Simulation summary

r2SCAN meta-GGA gives AgZnF$_{4}$ [P2$_{1}$/c] (remark: without LO-TO splitting) a highest zone-center phonon of 501 cm-1.
r2SCAN meta-GGA predicts that half-Heusler TiIrAs (remark: without LO-TO splitting) has a highest zone-center phonon of 257 cm-1.
r2SCAN+U gives Sr3FeMoO7 [I4mm, tetragonal] (remark: without LO-TO splitting) a highest zone-center phonon of 786 cm-1.
r2SCAN meta-GGA predicts that Gd$_{3}$CuSiS$_{7}$ [P6$_{3}$] (remark: without LO-TO splitting) has a highest zone-center phonon of 558 cm-1.